Calculated properties

| crystal | system | functional | remark | result |
|---|---|---|---|---|
| an O vacancy near the interface of amorphous Al2O3 on amorphous In3GaZn2O8 | 3.2 Å into the amorphous Al2O3 from interface 2, at a site bonded to 3 Al | hybrid DFT (HSE06) | one site in one model; one charge is only metastable; a nearby site is lower; a lower state of another sort isn't counted; not converged with the cell's size; a lower structure may be missing; this method missed its lab check | +2/+1 CTL referenced to the VBM of amorphous In₃GaZn₂O₈ 4.12 eV; E_CBM(a-In₃GaZn₂O₈) − ε(+2/+1) -1.86 eV; +2/+1 CTL referenced to the VBM of amorphous Al₂O₃ 4.47 eV; E_CBM(a-Al₂O₃) − ε(+2/+1) 0.96 eV; +2/0 CTL referenced to the VBM of amorphous In₃GaZn₂O₈ 3.45 eV; E_CBM(a-In₃GaZn₂O₈) − ε(+2/0) -1.18 eV |
| interstitial O near the a-HfO₂/a-In₃GaZn₂O₈ interface | 5.8 Å into the amorphous In3GaZn2O8 from interface 2, bonded to 1 O at charge +2, bonded to 1 Ga + 2 In + 1 Zn at charge -2 | hybrid DFT (HSE06) | one site in one model; a metastable level; the glass itself may hold the carrier; the defect moves or rebonds away from this site; this method missed its lab check | 0/-1 CTL referenced to the VBM of amorphous In₃GaZn₂O₈ 1.86 eV; E_CBM(a-In₃GaZn₂O₈) − ε(0/-1) 0.40 eV; 0/-1 CTL referenced to the VBM of amorphous HfO₂ 2.05 eV; E_CBM(a-HfO₂) − ε(0/-1) 3.50 eV |